crystal, symmetry, system, method, remark, result
the aqueous cleavage of the Hf-O bond of Hf(OH)3-OSi(OH)3 (a cluster model of a silicate of Hf) by HF, -, "3 further explicit waters, etchant at 1 mol/L, an alternative to the lowest path found, a path on which the metal first binds the new group", ωB97M-V/C-PCM//B3LYP-D4, "this method missed its lab check; the metal has fewer neighbors than in many solids, so may react far more easily than its film; the metal may hold too few waters; ωB97M-V's barriers on metals are below measured ones; forms with a further bridge, which can be much lower, were left out", Gibbs energy barrier at 25 °C (largest rise from the reactants or any minimum reached first) 74.7 kJ/mol
zinc-blende Si₀.₅Ge₀.₅, F4̄3m, "technetium substitutional on silicon, ordered compound, not a random alloy, M_tot(q = 0) = 1 μB, M_tot(q = -1) = 0 μB", HISS, "from an extrapolated curve; such barriers missed their lab check, and real ones can be far lower", classical capture barrier from the configuration-coordinate curves (hole capture at charge -1) 2.06 eV
Al₂O₃ film on the In-terminated InAs(001) substrate, -, As atom (bonded to 4 In at 2.67 to 2.91 Å; 1.7 Å into the InAs from the interface) in a stack, r2SCAN ΔSCF on HSE06 geometries, atoms' shifts narrowly missed their lab check; one small model of the interface, core-level As 3d binding-energy shift (relative to the mean line inside the InAs) 0.05 eV
amorphous In-Ga-Zn-O (In:Ga:Zn = 2:1:1), -, "In atom (bonded to 4 O; 3.13 Å from the defect) at an O vacancy (charge +2; the missing O was bonded to 2 In and 1 Zn; nearest metals In at 2.2 Å, Zn at 2.4 Å, In at 2.4 Å, In at 3.1 Å and Zn at 3.2 Å)", DFT-r2SCAN, "such values missed their lab check, which had only other elements; a learned potential made the glass", quadrupole coupling C_Q of ¹¹⁵In -195 MHz; field-gradient asymmetry η 0.72